Simulation summary

InAl₂N₃(112̄0) surface in P3m1, #156 (4.9 Å film) was studied in PBE, where its E_vac − E_CBM equals 4.2 eV.
ZrN(101̄0) surface in P6₃/mmc, #194 (8.2 Å film) was studied in LDA, where its density of electronic states g(E) within roughly 0.2 eV on either side of the Fermi level equals 0.387 states/eV per atom.
Neutral antisite vanadium on the molybdenum sublattice in VMoB₄ in Pmmm, #47 (24-atom cell) was studied in PBEsol, where its mean outward NN displacement Δr around the defect equals -0.031 Å and its greatest distance moved by any host atom equals 0.036 Å.
In the lab, bulk MgBr2 (P-3m1) shows a band gap of 8.2 eV. Within HSE06@PBE, a sheet of CdI2-type MgBr2 in P-3m1 (3 layers) is found to have a calculated band-gap energy of 5.8 eV.
Zr₂TiNb₃ in P6̄m2, #187 was studied in PBEsol, where its density of electronic states g(E) within roughly 0.4 eV on either side of the Fermi level equals 1.297 states/eV per atom.
When unstrained InP (cubic (-43m), F-43m) is measured, the band gap is 1.35 eV. InP in I4̄m2, #119 (under -1.5% of biaxial strain in the (001) plane) was studied in PBE+D3(BJ), where its calculated max. energy gap near EF equals 0.498 eV and its calculated energy gap between occupied and unoccupied states equals 0.498 eV.
Within PBEsol, CdHgZn₂S₄ in P3m1, #156 is found to have a lowest optical-branch frequency at the BZ center (negative for an imaginary mode) of 29.33 cm^-1.
Cd₅HgS₆(010) surface in Cm, #8 (18.9 Å film) was studied in PBE0@PBE, where its calculated band-gap energy equals 2.6 eV.
Within PBE, Ni₂GeSi(010) surface in P2₁/m, #11 (6.7 Å film) is found to have a density of electronic states g(E) within roughly 0.2 eV on either side of the Fermi level of 0.427 states/eV per atom.
The (11-20) surface of MgZr in R-3m (9.1 Å film) was studied in LDA (remark: doubtful: it includes the strain energy of another functional's geometry), where its E_surf equals 1.5 J m-2.
Within PBE+D3(BJ), a freestanding sheet of NbWSe₄ in C2/m, #12 (2 layers) is found to have an electron work function of 5.4 eV.
Within PBEsol, neutral antisite tellurium on the selenium sublattice (site 2 of 2) in Cd₄SSe₂Te in Pm, #6 (under -1% of biaxial strain in the (001) plane (on the ordered crystal's own axes), 32-atom cell) is found to have a mean outward NN displacement Δr around the defect of 0.132 Å and a greatest distance moved by any host atom of 0.147 Å.
A freestanding sheet of W₂S₃Se in Cm, #8 (1 layer) was studied in PBE+D3(BJ), where its cleaving energy equals 0.6 J m-2.
Silver incorporated on the nickel sublattice in Hf₂PtNiGe₂ in P4̄m2, #115 (1 in 4) was studied in r2SCAN (remark: doubtful), where its total spin moment ms of the cell equals 0.144 Bohr magnetons and its max. atomic spin moment ms equals 0.017 Bohr magnetons.
Within r2SCAN, a neutral Nb-on-Ru antisite in NbRu2Al in Fm-3m (32-atom cell) is found to have a mean outward NN displacement Δr around the defect of 0.042 Å and a greatest distance moved by any host atom of 0.055 Å.
Pb₂STe in C2/m, #12 was studied in PBEsol, where its volume per atom equals 29 Å³ per atom.
HfMoN₂ in P6̄m2, #187 was studied in MACE-MPA-0 (machine-learned potential), where its formation energy per atom equals -0.9 eV per atom.
Ge₅SiN₈ in I4̄, #82 was studied in PET-MAD-S 1.6 (machine-learned potential), where its formation energy per atom equals -0.3 eV per atom.
Within PBEsol, a neutral native phosphorus interstitial in Mg₃P₂ in P3̄m1, #164 (30-atom cell) is found to have a greatest distance moved by any host atom of 1.827 Å.
MgCdSe₂ in P3m1, #156 was studied in PET-MAD-S 1.6 (machine-learned potential), where its volume per atom equals 28 Å³ per atom.
In experiments on bulk Sb2Se3 (orthorhombic, Pnma), the band gap is 1.2 eV (0 K, approximate). Within HSE06@PBE, a freestanding sheet of Sb₂Se₃ in Pnma, #62 (1 layer) is found to have a calculated band-gap energy of 1.3 eV.
Sn₆MgZnO₈ in P1, #1 was studied in MACE-MPA-0 (machine-learned potential), where its Voigt–Reuss–Hill shear modulus equals 13.08 GPa, its VRH Young's modulus equals 33.71 GPa, its ω_max(Γ) of the simulation cell equals 510.6 cm^-1, its enthalpy of mixing ΔH_mix from the P1̄ end members Sn₃ZnO₄ and Sn₃MgO₄ equals -0.231 meV atom⁻¹, its Poisson's ratio (Voigt–Reuss–Hill average) equals 0.288 and its polycrystalline P-wave velocity equals 2.952 km s⁻¹.
A neutral missing manganese atom in a sheet of H₂MnO₂ (35-atom cell) was studied in r2SCAN+rVV10 (remark: not the ground state; doubtful), where its calculated max. energy gap near EF equals 0.902 eV.
Within PET-OMAD-S (machine-learned potential), In₄AlGaAs₆(010) surface in Cm, #8 (18.9 Å film) is found to have an E_surf of 0.5 J m-2.
Within WC, mercury incorporated on the aluminum sublattice (next to 6 Al and 8 Ru) in Ru₂Al₃ in I4/mmm, #139 (1 in 15) is found to have a density of electronic states g(E) within roughly 0.4 eV on either side of the Fermi level of 0.320 states/eV per atom.
Within PET-MAD-S 1.6 (machine-learned potential), MoSiC2 in P63mc is found to have a B0 of 213 GPa.
Within PBEsol, FeNiB₂(010) surface in Amm2, #38 (8.6 Å film) is found to have a mean nearest-neighbour distance of 1.926 Å, a geometric slab thickness excluding atomic radii of 7.083 Å and a shortest interatomic distance of 1.748 Å.
Within PBEsol, TiW(010) surface in Cmmm, #65 (11.3 Å film) is found to have an E_surf of 2.7 J m-2.
Experiment gives bulk Ag2S (P21/c) a band gap of 0.92 eV. Within LDA, Ag₂S(100) surface in Cmcm, #63 (4.7 Å film) is found to have a calculated Eg (direct) of 2.052 eV.
MgMnS₂ in Cm, #8 was studied in SevenNet-0 (machine-learned potential) (remark: not the ground state), where its volume per atom equals 18 Å³ per atom.
In₅P₃As₂(100) surface in I4̄m2, #119 (8.4 Å film) was studied in PBEsol, where its VBM depth below vacuum equals 5.1 eV.
Measurements on the (110) surface of AlSb (F-43m) find an electron affinity of 3.65 eV (single crystal, (110) face, photoelectric threshold minus gap). AlSb(110) surface (19.5 Å film) was studied in HSE06, where its E_vac − E_CBM equals 4.0 eV.